First-principles data

* H2S on hydroxyl-covered wurtzite ZnO (10-10) with μ1-OH, bridging OH and H2O densities of 3.0, 3.0 and 3.0 nm⁻², respectively, coverage 0.75 per nm², intact: RPA+rSE@PBEsol//r²SCAN+rVV10 (remark: not checked against measurements; at best metastable, as a reacted form is lower in r2SCAN+rVV10) adsorption energy (negative if bound) -0.35 eV
* gas-phase reaction GeMe3(NHMe) → GeHMe3 + HN=CH2: ωB97M(2)//PBE0-D3(BJ) (remark: not checked against measurements) activation enthalpy at 298 K (one step) 321.2 kJ/mol
* amorphous indium gallium zinc oxide with an atomic ratio of In:Ga:Zn = 5:1:3, metal with a share of the trapped electrons at interstitial H (charge -1; with two electrons trapped on metals): LAK on r²SCAN geometries (remark: such values missed their lab check; a learned potential made the glass; most sites may ionize in a larger cell; most sites include a lasting rearrangement of the glass; most sites are probably less stable than at charge +1) size of the quadrupole coupling C_Q of ⁶⁷Zn (mean over 5 sites where that is Zn) 21.3 MHz, size of the quadrupole coupling C_Q of ⁶⁷Zn (lowest of 5 sites where that is Zn) 18.4 MHz, size of the quadrupole coupling C_Q of ⁶⁷Zn (highest of 5 sites where that is Zn) 23.4 MHz, scatter (1σ) of the size of the quadrupole coupling C_Q of ⁶⁷Zn (over 5 sites where that is Zn) 2.5 MHz
* amorphous InGaZnO4 (a-InGaZnO4), Ga atom (bonded to 4 O; 3.84 Å from the defect) at an O vacancy (charge +2; the missing O was bonded to 2 Ga and 1 Zn; nearest metals Zn at 1.9 Å, Ga at 2.1 Å, Ga at 2.7 Å, In at 3.6 Å and Ga at 3.8 Å): DFT (r2SCAN) (remark: not checked against measurements; a learned potential made the glass; includes a lasting rearrangement of the glass; without the cell's charged background, about 0.2 eV higher per unit of positive charge; with the core hole its sign may differ) initial-state Ga 1s binding-energy shift (relative to its element's mean in the defect-free film) 0.03 eV, initial-state Ga 1s binding-energy shift (relative to the same atom without the defect) -0.17 eV